Computed values

Within DFT (PBEsol), TiSiO$_{4}$ (titanium orthosilicate) [No. 65] (using the SnSiO$_{4}$ cell parameters) is found to have a mean distance to the nearest neighbour of 1.876 Å and a mean distance from the Ti site to its 6 nearest neighbours of 1.995 Å. NiMn$_{2}$SnO$_{6}$ [No. 146] ((0001) biaxial strain, ε$_{∥}$ = +3%, ε$_{⊥}$ = 0) was studied in DFT (PBE), where its mean distance to the nearest neighbour equals 2.037 Å, its shortest distance from O to its first shell of neighbours equals 1.994 Å and its longest distance from O to its first shell of neighbours equals 2.243 Å. Within DFT (PBEsol), TaNbO$_{5}$ [No. 26] ((010) biaxial strain, ε$_{∥}$ = +2.4%, ε$_{⊥}$ = 0) is found to have a mean distance to the nearest neighbour of 1.858 Å, a shortest distance from Ta to its first shell of neighbours of 1.813 Å and a longest distance from Ta to its first shell of neighbours of 2.046 Å. TiNbCl$_{6}$ [No. 225] (using the ZrNbCl$_{6}$ cell parameters) was studied in DFT (PBEsol), where its mean distance to the nearest neighbour equals 2.438 Å and its mean distance from the Ti site to its 6 nearest neighbours equals 2.437 Å. Within DFT (PBEsol), Hf3Nb2CN4 [R-3m] (+1.8% shear strain between [1-100] and [0001]) is found to have a mean distance to the nearest neighbour of 2.205 Å, a shortest distance from N to its first shell of neighbours of 2.209 Å and a longest distance from N to its first shell of neighbours of 2.285 Å. K$_{2}$TiF$_{6}$ (potassium fluorotitanate) [No. 164] (under +3% shear between [11$\bar{2}$0] and [1$\bar{1}$00]) was studied in DFT (PBEsol), where its mean distance to the nearest neighbour equals 2.075 Å, its shortest distance from Ti to its first shell of neighbours equals 1.870 Å and its longest distance from Ti to its first shell of neighbours equals 1.875 Å. Within DFT (PBE), MgCl$_{2}$ (magnesium dichloride) [No. 136] ((001) biaxial strain, ε$_{∥}$ = +2%, ε$_{⊥}$ = 0) is found to have a mean distance to the nearest neighbour of 2.506 Å, a shortest distance from Cl to its first shell of neighbours of 2.506 Å and a longest distance from Cl to its first shell of neighbours of 2.664 Å. ordered Sn$_{0.25}$Si$_{0.75}$O$_{2}$ [No. 160] (using the GeSi$_{3}$O$_{8}$ cell parameters) was studied in DFT-LDA, where its mean distance to the nearest neighbour equals 1.584 Å and its mean distance from the Sn site to its 4 nearest neighbours equals 1.820 Å. MgZn2O3 [Cmc21] (+3% biaxial strain in the (001) plane, other dimensions held) was studied in DFT (PBE), where its mean distance to the nearest neighbour equals 2.037 Å, its shortest distance from Mg to its first shell of neighbours equals 2.030 Å and its longest distance from Mg to its first shell of neighbours equals 2.034 Å. Within DFT (PBEsol), Ir$_{2}$Cu [No. 140] (using the Al$_{2}$Cu cell parameters) is found to have a mean distance to the nearest neighbour of 2.462 Å and a mean distance from the Ir site to its 15 nearest neighbours of 2.917 Å. Bi$_{2}$Sb$_{2}$Se$_{3}$Te$_{3}$ [No. 160] ((0001) biaxial strain, ε$_{∥}$ = -3%, ε$_{⊥}$ = 0) was studied in PBE+D3(BJ), where its mean distance to the nearest neighbour equals 2.944 Å, its shortest distance from Sb to its first shell of neighbours equals 2.942 Å and its longest distance from Sb to its first shell of neighbours equals 2.969 Å. SrYCo$_{4}$C$_{4}$ [No. 22] ((001) biaxial strain, ε$_{∥}$ = -3%, ε$_{⊥}$ = 0) was studied in DFT (PBEsol), where its mean distance to the nearest neighbour equals 2.010 Å, its shortest distance from C to its first shell of neighbours equals 1.838 Å and its longest distance from C to its first shell of neighbours equals 1.941 Å. Within DFT (PBEsol), Nb$_{3}$Mo$_{3}$PtAl [No. 25] ((100) biaxial strain, ε$_{∥}$ = -2.25%, ε$_{⊥}$ = 0) is found to have a mean distance to the nearest neighbour of 2.531 Å, a shortest distance from Nb to its first shell of neighbours of 2.438 Å and a longest distance from Nb to its first shell of neighbours of 3.066 Å. spinel CdIn2O4 [Fd-3m] (+1.5% uniaxial strain along [110], other dimensions held) was studied in DFT (PBE), where its mean distance to the nearest neighbour equals 2.225 Å, its shortest distance from Cd to its first shell of neighbours equals 2.244 Å and its longest distance from Cd to its first shell of neighbours equals 2.253 Å. Within DFT (PBEsol), Pr$_{2}$CN$_{2}$O$_{2}$ [No. 164] (+1.5% uniaxial deformation along [11$\bar{2}$0], cell otherwise fixed) is found to have a mean distance to the nearest neighbour of 1.854 Å, a shortest distance from Pr to its first shell of neighbours of 2.316 Å and a longest distance from Pr to its first shell of neighbours of 2.330 Å. A two-dimensional (2D) nanosheet of ScSbSeTe$_{2}$ was studied in DFT (PBE), where its mean distance to the nearest neighbour equals 2.782 Å, its height between the outermost atoms equals 6.953 Å, its lattice constant a equals 4.079 Å, its lattice constant b equals 7.421 Å and its mean distance from the Sc site to its 6 nearest neighbours equals 2.860 Å. Within PBE+D3(BJ), ordered As$_{2}$S$_{1.5}$Se$_{1.5}$ [No. 8] ((100) biaxial strain, ε$_{∥}$ = -2.25%, ε$_{⊥}$ = 0) is found to have a mean distance to the nearest neighbour of 2.449 Å, a shortest distance from As to its first shell of neighbours of 2.313 Å and a longest distance from As to its first shell of neighbours of 2.768 Å. Within DFT (PBE), NiPt3Si4 [Pm] (+3% biaxial strain in the (100) plane, other dimensions held) is found to have a mean distance to the nearest neighbour of 2.424 Å, a shortest distance from Ni to its first shell of neighbours of 2.409 Å and a longest distance from Ni to its first shell of neighbours of 3.013 Å. ordered Hf$_{0.5}$Zr$_{0.5}$ [No. 187] ((0001) biaxial strain, ε$_{∥}$ = -4.5%, ε$_{⊥}$ = 0) was studied in r2SCAN meta-GGA, where its mean distance to the nearest neighbour equals 3.073 Å, its shortest distance from Zr to its first shell of neighbours equals 3.073 Å and its longest distance from Zr to its first shell of neighbours equals 3.105 Å. Within DFT (PBE), LaTiTaO$_{6}$ [No. 33] ((001) biaxial strain, ε$_{∥}$ = -2.25%, ε$_{⊥}$ = 0) is found to have a mean distance to the nearest neighbour of 1.971 Å, a shortest distance from O to its first shell of neighbours of 1.853 Å and a longest distance from O to its first shell of neighbours of 2.134 Å. Within DFT-LDA, a sheet of MnPS3 (on the lattice of MnPSe3) is found to have a mean distance to the nearest neighbour of 2.154 Å, a height between the outermost atoms of 3.020 Å and a mean distance from the S site to its first shell of neighbours of 2.058 Å. ordered AlP$_{0.25}$As$_{0.75}$ [No. 38] ((001) biaxial strain, ε$_{∥}$ = +2.25%, ε$_{⊥}$ = 0) was studied in DFT (PBE), where its mean distance to the nearest neighbour equals 2.474 Å, its shortest distance from Al to its first shell of neighbours equals 2.446 Å and its longest distance from Al to its first shell of neighbours equals 2.525 Å. Within DFT (PBEsol), Pb$_{3}$Si$_{3}$N$_{8}$ [No. 146] is found to have a mean distance to the nearest neighbour of 1.839 Å, a lattice constant a of 9.817 Å and a lattice constant c of 6.441 Å. ZrSi$_{3}$O$_{8}$ [No. 156] (using the GeSi$_{3}$O$_{8}$ cell parameters) was studied in DFT (PBEsol), where its mean distance to the nearest neighbour equals 1.587 Å and its mean distance from the Zr site to its 4 nearest neighbours equals 1.851 Å. Within DFT (PBEsol), a sheet of InBiPF is found to have a mean distance to the nearest neighbour of 2.526 Å, a height between the outermost atoms of 4.434 Å, a lattice constant a of 3.808 Å and a mean distance from the F site to its 3 nearest neighbours of 2.366 Å. ordered HgSe$_{0.5}$Te$_{0.5}$ [No. 166] (using the Pb$_{2}$SeTe cell parameters) was studied in DFT (PBEsol), where its mean distance to the nearest neighbour equals 3.107 Å and its mean distance from the Hg site to its 6 nearest neighbours equals 3.137 Å. RhPt$_{2}$Ni [No. 156] (using the RhCo$_{2}$Ni cell parameters) was studied in DFT (PBE), where its mean distance to the nearest neighbour equals 2.458 Å and its mean distance from the Pt site to its 12 nearest neighbours equals 2.603 Å. HfVTi$_{2}$O$_{8}$ [No. 65] (using the HfNbTi$_{2}$O$_{8}$ cell parameters) was studied in DFT (PBEsol), where its mean distance to the nearest neighbour equals 1.970 Å and its mean distance from the V site to its 6 nearest neighbours equals 1.962 Å. ordered Sn$_{1.5}$Ge$_{2.5}$C [No. 44] ((001) biaxial strain, ε$_{∥}$ = +3%, ε$_{⊥}$ = 0) was studied in DFT (PBE), where its mean distance to the nearest neighbour equals 2.398 Å, its shortest distance from Ge to its first shell of neighbours equals 2.249 Å and its longest distance from Ge to its first shell of neighbours equals 2.678 Å. inverse spinel magnesium gallate [No. 74] (-2.4% uniaxial deformation along [010], cell otherwise fixed) was studied in r2SCAN meta-GGA, where its mean distance to the nearest neighbour equals 1.893 Å, its shortest distance from Ga to its first shell of neighbours equals 1.837 Å and its longest distance from Ga to its first shell of neighbours equals 1.993 Å. A sheet of VS2 was studied in DFT (PBEsol), where its mean distance to the nearest neighbour equals 2.339 Å, its height between the outermost atoms equals 2.974 Å, its lattice constant a equals 3.128 Å and its mean distance from the V site to its 6 nearest neighbours equals 2.339 Å. A two-dimensional (2D) nanosheet of As$_{4}$P$_{3}$I$_{3}$ (+4% in-plane biaxial strain) was studied in DFT (PBE), where its mean distance to the nearest neighbour equals 2.549 Å, its height between the outermost atoms equals 5.926 Å, its shortest distance from P to its first shell of neighbours equals 2.290 Å and its longest distance from P to its first shell of neighbours equals 2.663 Å.